DFT results

Q: What does r²SCAN give for rhombohedral Sr5InAl8 (space group R-3m, no. 166)?
A: The real relative permittivity (n² − k²) at 633 nm is 1.3 and the imaginary part of the dielectric constant at a wavelength of 633 nm is 20.